Calculated properties

Formula, Space group, Case, Functional, Remark, Result
"near-interface V_O, SiO₂ on Si-strained Si₀.₇₅Ge₀.₂₅(001)", -, "0.9 Å into the Si0.75Ge0.25 from interface 1, total charge 0, reaction: Si-Si + H2O → Si-OH + H-Si", HSE06 + transition-state theory with a kT/h prefactor, one path at one site in one model; the bonds that change differ from those named; the reactants have a lower arrangement; not checked against measurements, log10 of the zero-point-energy-corrected forward reaction frequency in Hz (s⁻¹) at 125 °C 9.5; log10 of the zero-point-energy-corrected forward reaction frequency in Hz (s⁻¹) at 400 °C 11.1
a single Cr adatom on bare TaC(100), -, -, RPBE, the same calculation in r2SCAN+rVV10 missed its lab check on barriers, activation energy for adatom hopping along the easiest direction 0.340 eV
amorphous HfO2 with 6.7 OH per nm², -, "band of the Mo-O stretch of O bonded to Mo (one mode per cell) at the reacting site after the step O-H* + MoO2Cl2 → O-MoO2Cl* + HCl, 1.2 nm² cell", r2SCAN+rVV10, "one small patch, and a learned potential made the glass; the product may have lower forms", avg. bond length (stretching bonds) 1.680 Å; Cartesian interatomic force constant along the bond 50.5 eV/Å²
reaction Ir(C2H4)2(Cp)* + O* → Ir(cyclo[CCHCHCHCH])(C2H4)2* + OH* on Ir(111) precovered with 5.0 O per nm², -, lateral cell area: 1.61 nm², RPBE//rev-vdW-DF2, "a lower path, on which other bonds change too, may exist; the clean surface was searched harder than the layer; the clean surface's cell may differ in width", "transition-state destabilisation relative to the clean surface, both energies referenced to the gas (positive = less stable) 0.49 eV"
4H-silicon carbide, -, "oxygen-hydrogen pair (O(C)–Hᵢ), quasi-cubic (k) C site, total magnetic moment 0 μB for q = +1 and 1 μB for q = 0, metastable configuration for q = +1", HISS, "the carrier changes its orbital on the way; from an extrapolated curve; such barriers missed their lab check, and real ones can be far lower", "classical electron-capture energy barrier from the crossing of the configuration-coordinate curves, initial charge +1 0.00 eV"
β-gallia, #12, "potassium substitutional on gallium (K(Ga)), charge +2, spin 2, on the Ga site with 4 O at a mean 1.84 Å, about C1 symmetry, nucleus: O with 2 Ga at 1.97 to 1.99 Å and 1 K at 2.23 Å, with the most spin", hybrid DFT (HSE06), "a lower, rearranged state exists; the ground state is unsure", p-orbital spin population in the atom's PAW sphere 0.705 electrons
rutile TiO2, P42/mnm, "Pd on Ti's site, net spin 1 μB at charge -1 and 2 μB at charge -2", hybrid DFT (HSE06), "a lower electronic state was found; depends on the cell's size; such barriers missed their lab check, and real ones can be far lower", "nonradiative electron capture barrier in the Marcus approximation, charge state -1 before capture 0.01 eV"
"polar orthorhombic (Pca2_1) Hf₀.₅Zr₀.₅O₂, Gd on 6.25% of cation sites, Ti on 3.12% of cation sites, compensating O vacancies on 1.56% of O sites", -, "relaxed lattice parameters and positions (zero stress), one Zr₁₅Hf₁₄Gd₂TiO₆₃ SQS, no configurational averaging", r2SCAN+rVV10, not checked against measurements, ⟨ε∞⟩ 4.89
unsupported (0001) nanosheet of 6 cation layers taken from the wurtzite polymorph of GaN (P6_3mc), -, "2×2 supercell, 1 F⁻ adsorbed on the positive surface and as many H⁺ on the negative surface per 35 Å² cell", r2SCAN+rVV10, "not checked against measurements; the relaxation didn't fully converge; unsure, as the film's gap is nearly or fully closed in r2SCAN+rVV10; without spin, though a triplet is lower in r2SCAN+rVV10; includes the effect of the field from its faces' net charge; it may have no barrier to the lower form; only metastable", "slab energy in excess of the bulk crystal and free HF at 0 K, divided by the total area of both surfaces 2.256 J/m^2; energy relative to bulk wurtzite (P63mc) and isolated HF at 0 K 412.3 meV per cation; HF adsorption energy per pair of charges placed on the faces, relative to the clean slab (negative if exothermic) -5.482 eV; excess energy over the most stable geometry identified for the same slab 60 meV per cation"
a shorted capacitor of wurtzite Al0.75Y0.25N (0001) between W(110) electrodes, -, "8 cation planes thick, ordered alloy with zigzag chains of the rarer cation, bcc W strained to fit the film, single domain", LDA on r2SCAN+rVV10 geometries, the same calculation in HSE06 missed its lab check; the electrode is strained by up to 5.4%; an interface reacted, Φn (P pointing away from the interface) 0.53 eV; Schottky barrier for electrons ΦBn (P toward the contact) 1.30 eV; hole injection barrier at the electrode from which the polarization points away 2.25 eV; EF − EV at the interface that the polarisation points towards 1.49 eV
non-crystalline In–Ga–Zn oxide with [In]:[Ga]:[Zn] = 5:1:3, -, "O atom (bonded to 3 In and 1 Zn; 2.91 Å from the defect) at an O vacancy (charge +2; the missing O was bonded to 3 In and 1 Zn; nearest metals Zn at 2.1 Å, In at 2.5 Å, In at 2.6 Å, In at 2.8 Å and Zn at 3.1 Å)", LAK on r2SCAN geometries, such values missed their lab check; a learned potential made the glass; includes a lasting rearrangement of the glass, ¹⁷O C_Q -3.07 MHz
gaseous Rh(OMe), -, name: methoxorhodium, G0W0@ωB97X-D3(BJ)//ωB97X-D3(BJ), not checked against measurements, "ionisation energy of occupied level 7, counted from the highest, degenerate levels grouped 10.3 eV; ionisation energy of occupied level 8, counted from the highest, degenerate levels grouped 11.2 eV; ionisation energy of occupied level 9, counted from the highest, degenerate levels grouped 14.3 eV; ionisation energy of occupied level 10, counted from the highest, degenerate levels grouped 14.7 eV; ionisation energy of occupied level 11, counted from the highest, degenerate levels grouped 14.8 eV; ionisation energy of occupied level 12, counted from the highest, degenerate levels grouped 14.9 eV"
elementary step *SiH₃CH₂CHCH₂ → *SiH₂CH₂CHCH₂ + *H on the Ni/Si-terminated (010) facet of NiSi in the cell setting with b < a < c, -, -, rev-vdW-DF2, this method missed its lab check, forward activation barrier from the adsorbed reactant 0.13 eV; ETS − E(gas-phase reactant) -2.56 eV
amorphous Si3N4 with 4.3 F and 4.3 NH per nm², -, "band of the Si-F stretch of F bonded to Si (the higher in wavenumber of 2 such; one mode per cell), A_cell = 1.2 nm²", r2SCAN+rVV10, "one small patch, and a learned potential made the glass", avg. bond length (stretching bonds) 1.585 Å; Cartesian interatomic force constant along the bond 30.9 eV/Å²; portion of the band attributable to the stated motion 80 %
a-HfO₂ on a-In₂O₃, -, "O atom (bonded to 1 H at 1.00 Å, 1 Hf at 2.22 Å and 2 In at 2.31 to 2.35 Å; bonded to the added H; 0.7 Å into the amorphous In2O3 from the interface) at interstitial H (charge +1; 1.0 Å into the amorphous In2O3 from the interface) in a stack", r2SCAN ΔSCF on HSE06 geometries, atoms' shifts narrowly missed their lab check; one small model of the interface, EB − ⟨EB⟩ for O 1s (average taken inside the amorphous In₂O₃ without the defect) 1.46 eV
amorphous SiO₂ with 4.1 OH groups/nm², -, "F atom (in F2Ge; bonded to Ge; one of 2 alike) of the adsorbed product of the step O-H* + O-GeF3* → (O)2GeF2* + HF (earlier: GeF4 binds at O-H and loses F as HF), θ = 0.69 nm⁻²", r2SCAN ΔSCF on r2SCAN+rVV10 geometries, "not checked against measurements; one small patch, and a learned potential made the glass; the surface is metastable, as it has a lower form; the product may have lower forms", F 1s binding energy minus that of F bonded to Ge in gaseous GeF₄ -1.09 eV; initial-state component of the F 1s binding energy shift with respect to F bound to Ge in gaseous GeF₄ -0.21 eV; final-state term of ΔBE(F 1s) vs. gas-phase GeF₄ (reference F bonded to Ge) -0.88 eV
"Mo(110), with half a layer of O in threefold hollows (2×1)", -, "O atom (in C9H21O3Ti; bonded to C and Ti, and to Mo of the surface) of reacted Ti(OiPr)4 (split into C9H21O3Ti (on Mo and O) and C3H7O (on Mo)), coverage 0.55 per nm²", r2SCAN ΔSCF on r2SCAN+rVV10 geometries, not checked against measurements; other products may be lower, "core-level O 1s binding-energy shift (relative to O bonded to C and Ti in gaseous Ti(OiPr)4, after adding the adsorbate-free surface's work function) -0.04 eV; initial-state part of the O 1s shift (relative to O bonded to C and Ti in gaseous Ti(OiPr)4, after adding the adsorbate-free surface's work function) 2.17 eV; final-state (screening) part of the O 1s shift (relative to O bonded to C and Ti in gaseous Ti(OiPr)4, after adding the adsorbate-free surface's work function) -2.21 eV"
"fluorinated monoclinic HfO2(-111), with 18.3 F per nm²", -, "reaction Hf* + 4 F* + 2 HBr(g) → Hf vacancy + HfF2Br2(g) + 2 HF(g) at a top Hf atom (originally bonded to 6 F; already out on the surface, 6.3 Å from its lattice site), in a rebuilt form of the surface, 1.31 nm² cell", rev-vdW-DF2//r2SCAN+rVV10, "r2SCAN+rVV10 missed its lab check on which materials etch; the surface has many rebuilt forms, and lower ones may exist; the surface is metastable, as it has a lower form", overall reaction energy per removed atom 2.46 eV
tungsten on the Al sublattice at the Σ5 (310)[001] symmetric tilt grain boundary in L1₂-ordered Al₃Sc, -, 0.95 solute atoms/nm², RPBE, not checked against measurements, "most-stable-site segregation energy, bulk Al₃Sc same-site reference, negative when bound -1.32 eV"
"WSi₂ film grown by thermal ALD from sequential W(CO)₆ and SiH₃N(CH₃)₂ exposures, in that order, on Si-terminated tetragonal-phase WSi₂(112)", -, "doses: 10 Pa for 2 s then 100 Pa for 10 s, with 5 s purges", a mean-field microkinetic model on optB88-vdW//rev-vdW-DF2 (worse than guessing on published processes), "this model missed its lab check; growth from the precursor alone may be false; the model has no sink for the precursor's carbon, so any that stays limits growth; saturation is unsure, as dense layers rebuild the surface; no growth of WSi2, with solid SiC favoured; that may be false, as this functional puts deposition too far uphill; not yet steady", "net GPC (Si, 400 °C) 0.0087 atoms/nm²; net GPC (W, 400 °C) 0.00 atoms/nm²"
c-silicon, -, "gold-silicon pair (Au(Si)–Siᵢ), net magnetization 0 μB (q = +1), 1 μB (q = 0)", HISS, it has rearranged away from the named sites; one charge is never the lowest (negative U), "generalized coordinate change ΔQ, charge states +1/0 16.40 amu^½ Å; max. atomic displacement, +1/0 1.14 Å"
AlSb (F-43m) with Ge on 3.12% of the Al sites (5.4×10²⁰ cm⁻³), -, "periodic array of neutral dopants, at the undoped r2SCAN+rVV10 lattice, no spin-orbit coupling", LAK on r2SCAN geometries, not checked against measurements; a negative gap means that bands overlap, theoretical E_LUMO − E_HOMO of the doped cell over the sampled k-points -0.121 eV
CoCp2 adsorbed on bare Ni(111), -, "coverage 1.20 per nm², intact", r2SCAN+rVV10, "this method missed its lab check; partly dissociated, with a bond stretched by over 18%", adsorption energy E_ads (negative = exothermic) -2.30 eV
unsupported (100) nanosheet of 6 cation layers taken from the θ polymorph of Al₂O₃ (C2/m), -, "2×1, 1 × (3 O → 2 N) exchanges per face per 33 Å² cell, cell for indices 11.8 × 2.9 × 5.6 Å", LDA on r2SCAN+rVV10 geometries, not checked against measurements, "surface energy σ (mean of both faces, relative to the crystal and free NH3 and H2O at 0 K) 4.60 J/m^2; energy of formation from bulk α-phase (corundum, R3̄c), free NH₃ and free H₂O at 0 K 907.8 meV per cation; parent-crystal energy versus bulk α (corundum, R3̄c) phase 127.8 meV per cation; oxygen-to-nitrogen exchange reaction energy of the bare film with NH₃, evolving H₂O, per 3 O replaced by 2 N (negative when favoured) 7.503 eV; magnitude of the vacuum-level offset between the two faces 0.00 eV"
amorphous gallium zinc oxide with an atomic Ga:Zn ratio of 2:1, -, "H atom (neighbours Zn at 1.66 Å (which has 4 O), Ga at 1.69 Å (3 O); nearest O at 2.60 and 2.60 Å) at interstitial H (charge -1; as H on metal; nearest metals Zn at 1.7 Å, Ga at 1.7 Å, Ga at 3.2 Å, Ga at 3.3 Å and Ga at 3.4 Å)", LAK on r2SCAN geometries, "such values missed their lab check, which had only other elements; a learned potential made the glass; usually not the lowest form at this charge; includes a lasting rearrangement of the glass", quadrupolar coupling C_Q(²H) 0.068 MHz; electric field gradient asymmetry parameter 0.45
wurtzite aluminum nitride, #186, "germanium-silicon pair (Ge(Al)–Si(Al)), charge 0, atom: Si with 4 N at 1.70 to 1.80 Å, part of the defect", PBEsol ΔSCF on r2SCAN geometries, such values missed their lab check; the frozen core may make Si's shifts 10 to 20% too large, Si 2p core-level shift with respect to Si_Al in the +1 charge state -0.79 eV
zinc blende aluminum arsenide, -, "lithium substitutional on aluminum (Li(Al)), in the q = -2 charge state", PBEsol (partly with r2SCAN force constants) + T-matrix, not checked against measurements; the defect's scattering is probably a little low; a charged defect's resonance can depend on the cell's size; the change in the bonds probably reaches beyond the atoms calculated, "lowest resonance frequency of phonon scattering from scattering phase shifts, sharp and broad resonances alike 4.4 THz"
amorphous In-Ga-Zn oxide (In:Ga:Zn = 1:2:1), -, "Ga atom (bonded to 5 O at 1.88 to 2.04 Å), defect-free, quenched sample 7", r2SCAN with semicore states, "such values missed their lab check; a learned potential made the glass; the sign means little, as η is near 1", ⁷¹Ga quadrupolar coupling constant C_Q 9.4 MHz
reaction Ru(Me-amd)* → Ru(CH3NC(CH3)NCH2)* + H* on Al/Ru-terminated RuAl(110), -, "Me-amd: N,N'-dimethylacetamidinate", r2SCAN+rVV10//rev-vdW-DF2, the same calculation in rev-vdW-DF2 missed its lab check; the slab's lower magnetic state isn't used, forward activation barrier from the adsorbed reactant 0.44 eV
non-crystalline In–Ga–Zn oxide with [In]:[Ga]:[Zn] = 2:1:3, -, "O atom (bonded to 1 In, 1 Ga and 2 Zn; 2.74 Å from the defect) at an O vacancy (charge +2; the missing O was bonded to 2 In and 1 Zn; nearest metals Zn at 2.4 Å, Zn at 2.6 Å, In at 2.7 Å, In at 3.0 Å and In at 3.1 Å)", LAK on r2SCAN geometries, such values missed their lab check; a learned potential made the glass, ¹⁷O C_Q -1.82 MHz
the aqueous cleavage of the Si-O bond of Si(OH)2F-OH by water, -, "3 further explicit waters, in pure water, associative path", LC-ωPBE-D3(BJ)/SMD//B3LYP-D4, this method missed its lab check; the change with temperature is unreliable, common logarithm of the transition-state theory (TST) rate per bond per second in pure water at 80 °C 2.9; common logarithm of the transition-state theory (TST) rate per bond per second in pure water at 160 °C 2.9
surface reaction AlH₃Br* + ZrBr₃* → ZrHBr₃* + AlH₂Br* on Al-terminated D0_23-ZrAl₃(110), -, -, harmonic transition-state theory on rev-vdW-DF2, this method missed its lab check on barriers, "log10 of the forward reaction rate per site in s⁻¹ at unit coverages and 200 °C 11.8; log10 of the forward reaction rate per site in s⁻¹ at unit coverages and 300 °C 12.1; log10 of the forward reaction rate per site in s⁻¹ at unit coverages and 400 °C 12.3; log10 of the reverse rate coefficient in s⁻¹ per surface site at 300 °C, for unit coverages of the reacting species 5.6"